Computed values

orthorhombic MoSeO6 in No. 31
functional: DFT-LDA
remark: doubtful
density of states within about 0.4 eV of the Fermi level: 0.182 states/eV per atom

WMo7N8 in P3m1, -1.5% biaxial strain in the (0001) plane
functional: AM05
density of states within about 0.4 eV of the Fermi level: 0.423 states/eV per atom

rhombohedral Ga2InB3As6 in No. 146, at 3 GPa
functional: DFT-LDA
density of states within about 0.4 eV of the Fermi level: 0.206 states/eV per atom

monoclinic Hf5NbN6 in No. 12, under biaxial strain of +0.75% in the (001) plane
functional: DFT-LDA
density of states within about 0.4 eV of the Fermi level: 0.300 states/eV per atom

monoclinic W2Hf2SeSTe6 in No. 6
functional: rev-vdW-DF2
density of states within about 0.4 eV of the Fermi level: 0.390 states/eV per atom

monoclinic TiVW2N2 in No. 5
functional: GGA-PBE
density of states within about 0.4 eV of the Fermi level: 0.469 states/eV per atom

monoclinic TiMoCN in No. 8
functional: GGA-PBEsol
density of states within about 0.4 eV of the Fermi level: 0.390 states/eV per atom

MgCdTi4O8 in F-43m, on the lattice of MgNiTi4O8
functional: GGA-PBE
density of states within about 0.4 eV of the Fermi level: 0.495 states/eV per atom
spin polarisation near the Fermi level: 2.42 %
largest spin moment on one atom: 0.465 μB

NbTi3O8 in C2/m
functional: BLYP
remark: doubtful: the average over energy may be far from the value at the Fermi level itself, and can even change the other way
density of states within about 0.4 eV of the Fermi level: 0.360 states/eV per atom

monoclinic WVO4 in No. 14, NSP calculation
functional: vdW-DF-cx
density of states within about 0.4 eV of the Fermi level: 0.553 states/eV per atom
energy relative to the ferromagnetic start: 21.65 meV per V atom

orthorhombic Ta3MoO8 in No. 71, at 20 GPa
functional: AM05
density of states within about 0.4 eV of the Fermi level: 0.421 states/eV per atom
spin polarisation near the Fermi level: -1.95 %
largest spin moment on one atom: 0.370 μB

monoclinic Ti8Si5Ge3 in No. 12
functional: RPBE
remark: doubtful: the average over energy may be far from the value at the Fermi level itself, and can even change the other way
density of states within about 0.4 eV of the Fermi level: 0.590 states/eV per atom